Computed values

formula & space group & system & theory & remark & result \\
\hline
Al8Te4SeS3 & - & neutral Se-on-Te antisite (site 1 of 2) in a sheet, 32-atom cell, from the pure elements & MS2 & doubtful: it includes the strain energy of another functional's geometry & defect formation energy -0.98 eV \\
K3SbSe4 & R3c, no. 161 & - & DFT (PBEsol) & - & orientationally averaged effective hole mass (harmonic average) 1.201 mₑ \\